Computed values

Within LDA, a neutral missing Si atom (site 1 of 3) in Ge3Si3N8 (Cc) (28-atom supercell, referenced to the pure elements) (remark: doubtful: it includes the strain energy of another functional's geometry) is found to have a defect formation energy of 12.55 eV.